{"compound": "W3MoGeSi7", "space_group": "Pm, monoclinic", "system": "biaxially strained by -2% in the (010) plane", "method": "DFT (PBEsol)", "density of states N(E) averaged over approximately EF ± 0.4 eV [states/eV per atom]": 0.125, "strain energy Es [meV per atom]": 20.80, "mean biaxial stress (tension positive) [GPa]": -12.86}
{"compound": "CsTlNb2O7", "space_group": "P4/mmm, tetragonal", "method": "DFT (PBEsol)", "remark": "doubtful", "density of states N(E) averaged over approximately EF ± 0.4 eV [states/eV per atom]": 0.289}
{"compound": "Hf2ZrNbO8", "space_group": "Amm2", "method": "PW91", "remark": "doubtful", "density of states N(E) averaged over approximately EF ± 0.4 eV [states/eV per atom]": 0.305}
{"compound": "La2C3", "space_group": "I-43d", "system": "-0.8% biaxial strain in the (001) plane", "method": "DFT (PBE)", "density of states N(E) averaged over approximately EF ± 0.4 eV [states/eV per atom]": 0.667, "strain energy Es [meV per atom]": 1.328, "mean biaxial stress (tension positive) [GPa]": -1.543}
{"compound": "Pd2LiBi", "space_group": "Pm-3m", "method": "DFT-LDA", "density of states N(E) averaged over approximately EF ± 0.4 eV [states/eV per atom]": 0.386}
{"compound": "W3SnS5Se3", "space_group": "P3m1, trigonal", "method": "GFN1-xTB (tight binding)", "remark": "doubtful: it relaxed to a cell whose proportions differ from the given one's by over 8%", "density of states N(E) averaged over approximately EF ± 0.4 eV [states/eV per atom]": 0.114}
{"compound": "Mo2SiGe3", "space_group": "Pm", "system": "at 15 GPa", "method": "DFT (r2SCAN)", "density of states N(E) averaged over approximately EF ± 0.4 eV [states/eV per atom]": 0.102}
{"compound": "MnFeCoPd", "space_group": "P4mm, tetragonal", "method": "vdW-DF2", "density of states N(E) averaged over approximately EF ± 0.4 eV [states/eV per atom]": 1.006, "largest local magnetic moment (spin contribution) [μ_B]": 3.297}
{"compound": "CsCl-type HgMn", "method": "DFT (PBE)", "density of states N(E) averaged over approximately EF ± 0.4 eV [states/eV per atom]": 0.587, "largest local magnetic moment (spin contribution) [μ_B]": 3.564, "measured": "ordered moment = 3.9 μB (for Mn, neutron diffraction)"}
{"compound": "ScB5P6", "space_group": "Amm2, orthorhombic", "method": "r2SCAN+rVV10", "remark": "doubtful: it relaxed to a cell whose proportions differ from the given one's by over 8%", "density of states N(E) averaged over approximately EF ± 0.4 eV [states/eV per atom]": 0.144}
{"compound": "ScNbFe4", "space_group": "P-6m2, hexagonal", "system": "under an applied pressure of 5 GPa", "method": "DFT (r2SCAN)", "density of states N(E) averaged over approximately EF ± 0.4 eV [states/eV per atom]": 0.607, "near-EF spin polarization [%]": 5.74, "largest local magnetic moment (spin contribution) [μ_B]": 2.358}
{"compound": "Ge5C7", "space_group": "Cm, monoclinic", "system": "under an applied pressure of 2 GPa", "method": "DFT (PBEsol)", "density of states N(E) averaged over approximately EF ± 0.4 eV [states/eV per atom]": 0.179}
{"compound": "La2Zn17", "space_group": "R-3m", "method": "DFT (PBEsol)", "remark": "doubtful", "density of states N(E) averaged over approximately EF ± 0.4 eV [states/eV per atom]": 0.275}
{"compound": "AlInB2Sb4", "space_group": "P-4m2, tetragonal", "system": "biaxially strained by -2% in the (110) plane", "method": "DFT (PBE)", "density of states N(E) averaged over approximately EF ± 0.4 eV [states/eV per atom]": 0.125, "strain energy Es [meV per atom]": 6.415, "mean biaxial stress (tension positive) [GPa]": -2.118}
{"compound": "MnGa4", "space_group": "Im-3m, cubic", "system": "biaxially strained by -1.2% in the (001) plane", "method": "DFT (r2SCAN)", "remark": "doubtful", "density of states N(E) averaged over approximately EF ± 0.4 eV [states/eV per atom]": 0.237, "strain energy Es [meV per atom]": 3.068}
{"compound": "Fe7Co5Ni2", "space_group": "P2/m, monoclinic", "system": "biaxially strained by -1% in the (001) plane", "method": "DFT (PBEsol)", "density of states N(E) averaged over approximately EF ± 0.4 eV [states/eV per atom]": 1.008, "near-EF spin polarization [%]": -69.47, "largest local magnetic moment (spin contribution) [μ_B]": 2.688, "strain energy Es [meV per atom]": 1.879, "mean biaxial stress (tension positive) [GPa]": -2.444}
{"compound": "HfTa3O8", "space_group": "Immm", "system": "at 3 GPa", "method": "DFT (PBE)", "density of states N(E) averaged over approximately EF ± 0.4 eV [states/eV per atom]": 0.422}
{"compound": "ZrTi3Ge4Si4", "space_group": "C2, monoclinic", "method": "DFT (PBEsol)", "density of states N(E) averaged over approximately EF ± 0.4 eV [states/eV per atom]": 0.360}
{"compound": "HfVO4", "space_group": "P-42_1m, tetragonal", "system": "biaxially strained by +2% in the (001) plane", "method": "DFT (r2SCAN)", "density of states N(E) averaged over approximately EF ± 0.4 eV [states/eV per atom]": 0.357, "near-EF spin polarization [%]": 99.99, "largest local magnetic moment (spin contribution) [μ_B]": 1.087}
{"compound": "Bi3Te2O", "space_group": "P-3m1", "method": "PBE+rVV10L", "density of states N(E) averaged over approximately EF ± 0.4 eV [states/eV per atom]": 0.338}
{"compound": "Mo3ReS8", "space_group": "Imm2, orthorhombic", "system": "biaxially strained by +1.5% in the (010) plane", "method": "PBE+D3(BJ)", "density of states N(E) averaged over approximately EF ± 0.4 eV [states/eV per atom]": 0.259, "strain energy Es [meV per atom]": 4.938, "mean biaxial stress (tension positive) [GPa]": 3.156}
{"compound": "TiTaNbO6", "space_group": "C2/m, monoclinic", "method": "DFT (PBE)", "density of states N(E) averaged over approximately EF ± 0.4 eV [states/eV per atom]": 0.307}
{"compound": "HfNbTi2O8", "space_group": "Pmmm, orthorhombic", "method": "DFT (r2SCAN)", "density of states N(E) averaged over approximately EF ± 0.4 eV [states/eV per atom]": 0.458}
{"compound": "Ru6PdNiSi4", "space_group": "Pm, monoclinic", "system": "(001) in-plane biaxial strain of -2.25%, no out-of-plane cell relaxation", "method": "DFT (PBE)", "density of states N(E) averaged over approximately EF ± 0.4 eV [states/eV per atom]": 0.767, "strain energy Es [meV per atom]": 22.43, "mean biaxial stress (tension positive) [GPa]": -12.68}
{"compound": "Zr2MoWSi8", "space_group": "C222, orthorhombic", "method": "DFT (PBE)", "density of states N(E) averaged over approximately EF ± 0.4 eV [states/eV per atom]": 0.311}
{"compound": "YLuRu6C4", "space_group": "P6/mmm", "system": "+2.25% biaxial strain in the (0001) plane", "method": "DFT (r2SCAN)", "density of states N(E) averaged over approximately EF ± 0.4 eV [states/eV per atom]": 0.422, "strain energy Es [meV per atom]": 19.99, "mean biaxial stress (tension positive) [GPa]": 11.13}
{"compound": "NaLiGe4O6", "space_group": "P-3m1, trigonal", "method": "revPBE", "remark": "doubtful", "density of states N(E) averaged over approximately EF ± 0.4 eV [states/eV per atom]": 0.328}
{"compound": "Ta4WTiC6", "space_group": "C2/m", "system": "+1.2% biaxial strain in the (100) plane", "method": "vdW-DF-cx", "density of states N(E) averaged over approximately EF ± 0.4 eV [states/eV per atom]": 0.332, "strain energy Es [meV per atom]": 5.931, "mean biaxial stress (tension positive) [GPa]": 7.293}
{"compound": "NbW3S8", "space_group": "Cm, monoclinic", "system": "uniaxial strain ∥ [010]: -1%", "method": "GFN1-xTB (tight binding)", "density of states N(E) averaged over approximately EF ± 0.4 eV [states/eV per atom]": 0.543, "strain energy Es [meV per atom]": 0.838, "σ_uniaxial (tensile > 0) [GPa]": -1.706}
{"compound": "TaReAl10", "space_group": "P312", "method": "DFT (PBEsol)", "density of states N(E) averaged over approximately EF ± 0.4 eV [states/eV per atom]": 0.207}
{"compound": "Ta2NbCN2", "space_group": "Cm, monoclinic", "system": "Cm ordering, 56% unlike pairs", "method": "DFT (r2SCAN)", "density of states N(E) averaged over approximately EF ± 0.4 eV [states/eV per atom]": 0.216}
{"compound": "Pt2SSe3", "space_group": "P2_1/m, monoclinic", "method": "DFT-LDA", "density of states N(E) averaged over approximately EF ± 0.4 eV [states/eV per atom]": 0.234}